DFT results

compound & symmetry & case & theory & remark & result & experimental value \\
\hline
In$_4$TeSe$_2$S & P3m1, No. 156 & selenium-site chlorine (Cl$_{\mathrm{Se}}$) (site 2 of 2), 1/8 substitution & PBE+D3(BJ) & - & lattice parameter along the a axis 4.088 angstrom; unit cell dimension c 16.60 angstrom; ⟨d$_{NN}$⟩ (dopant site, 3-fold coordination) 2.750 angstrom; volume change per atom 0.379 % & - \\
Al$_3$Ga$_2$InSb$_6$ & P3m1, No. 156 & gallium-site cadmium (Cd$_{\mathrm{Ga}}$) (site 2 of 2), 1/6 substitution & PBE & - & lattice parameter along the a axis 4.459 angstrom; unit cell dimension c 21.84 angstrom; ⟨d$_{NN}$⟩ (dopant site, 4-fold coordination) 2.813 angstrom; volume change per atom 0.426 % & - \\
AlBN$_2$ & Pmc2$_1$, No. 26 & - & PBEsol & - & lattice parameter along the a axis 2.818 angstrom; length of lattice vector b 5.023 angstrom; unit cell dimension c 4.559 angstrom; ρ$_{calc}$ 3.386 g/cc; mean NN distance 1.657 angstrom; shortest interatomic distance 1.553 angstrom & - \\
Mg2CdZnO4 & P4/mmm & Cl substituting for O (next to 2 Cd and 4 Mg), 1 in 16 & r2SCAN & - & lattice parameter along the a axis 4.450 angstrom; unit cell dimension c 4.550 angstrom; ⟨d$_{NN}$⟩ (dopant site, 6-fold coordination) 2.445 angstrom; volume change per atom 5.992 % & - \\
fcc Co & - & - & PBEsol & - & lattice parameter along the a axis 3.466 angstrom; ρ$_{calc}$ 9.399 g/cc; mean NN distance 2.451 angstrom; shortest interatomic distance 2.451 angstrom & a = 3.544 Å (γ (β), face-centered cubic), density = 8.8 g/cm³ (fcc, 298 K) \\
Mn$_2$SSe & C2/m, No. 12 & selenium-site phosphorus (P$_{\mathrm{Se}}$), +3.6% biaxial strain in the (11$\bar{2}$0) plane (cubic {110}), 1 in 9 substituted & PBEsol & not the ground state & lattice parameter along the a axis 6.426 angstrom; length of lattice vector b 3.483 angstrom; unit cell dimension c 6.445 angstrom; ⟨d$_{NN}$⟩ (dopant site, 6-fold coordination) 2.464 angstrom; volume change per atom -0.848 % & - \\
InTe & P63/mmc & - & PBEsol & - & lattice parameter along the a axis 4.255 angstrom; unit cell dimension c 7.548 angstrom; ρ$_{calc}$ 6.803 g/cc; mean NN distance 3.098 angstrom; average bond length from In to its 6 closest atoms 3.098 angstrom & InTe (I4/mcm): density = 6.29 g/cm³ (298 K) \\
K$_2$BrCl & P4/mmm, No. 123 & - & PBEsol & - & lattice parameter along the a axis 5.414 angstrom; unit cell dimension c 3.835 angstrom & - \\
CoCl$_2$ & I$\bar{4}$2d, No. 122 & cobalt-site gallium (Ga$_{\mathrm{Co}}$), 1/10 substitution & PBE & - & lattice parameter along the a axis 5.825 angstrom; unit cell dimension c 9.933 angstrom; ⟨d$_{NN}$⟩ (dopant site, 4-fold coordination) 2.244 angstrom; volume change per atom 1.025 % & - \\
Cu$_2$HfSrSb$_4$ & P4mm, No. 99 & - & PBE & - & lattice parameter along the a axis 4.308 angstrom; unit cell dimension c 10.17 angstrom & - \\
SnTiSrBaO$_6$ & F$\bar{4}$3m, No. 216 & strontium-site lanthanum (La$_{\mathrm{Sr}}$), 1/4 substitution & PBEsol & - & lattice parameter along the a axis 8.054 angstrom; ⟨d$_{NN}$⟩ (dopant site, 12-fold coordination) 2.791 angstrom; volume change per atom 0.471 % & - \\
SnAgNi$_2$ & Fm$\bar{3}$m, No. 225 & - & PBEsol & - & lattice parameter along the a axis 6.088 angstrom; ρ$_{calc}$ 10.13 g/cc; mean NN distance 2.636 angstrom; shortest interatomic distance 2.636 angstrom & - \\